Computed values

Within HSE, xenotime-type lutetium orthophosphate is found to have an electronic permittivity of 3.06, a refractive index of 1.75, a birefringence of 0.090, a reflectance below the gap of 0.074 and an electronic polarisability of 6.69 Å³ per formula unit. As measured, it has a refractive index of 1.855 (at 589 nm, along c).
CsTaI<sub>6</sub> (C2/c) was studied in r2SCAN and r2SCAN+rVV10, where its electronic permittivity equals 6.12, its ionic permittivity equals 6.04, its refractive index equals 2.47, its birefringence equals 0.175, its reflectance below the gap equals 0.180 and its electronic polarisability equals 48.7 Å³ per formula unit.